Pt4Se7Te in Cm, No. 8
functional: r2SCAN+D3(BJ)
minimum distance from Pt to its nearest neighbors: 2.509 Å
longest Pt bond length in the first coordination shell: 2.641 Å

TaPtS4 in P2/m
functional: r2SCAN+D3(BJ)
minimum distance from Pt to its nearest neighbors: 2.419 Å
longest Pt bond length in the first coordination shell: 2.421 Å

VPtS2Se2 in C2/m, No. 12
functional: PBE+D3(BJ)
minimum distance from Pt to its nearest neighbors: 2.390 Å
longest Pt bond length in the first coordination shell: 2.547 Å

PtNi3Si4 in Pm, No. 6
functional: GGA-PBE
minimum distance from Pt to its nearest neighbors: 2.387 Å
longest Pt bond length in the first coordination shell: 2.797 Å

PtVGeSi in Pm, No. 6
functional: GGA-PBEsol
minimum distance from Pt to its nearest neighbors: 2.375 Å
longest Pt bond length in the first coordination shell: 3.260 Å

CoPt2PdSi4 in Pm
functional: GGA-PBE
minimum distance from Pt to its nearest neighbors: 2.411 Å
longest Pt bond length in the first coordination shell: 2.941 Å

Pt3PdGeSi3 in Pm, No. 6
functional: LDA
minimum distance from Pt to its nearest neighbors: 2.399 Å
longest Pt bond length in the first coordination shell: 2.944 Å

LuZrPtAu3 in Cm
functional: GGA-PBE
minimum distance from Pt to its nearest neighbors: 2.787 Å
longest Pt bond length in the first coordination shell: 3.067 Å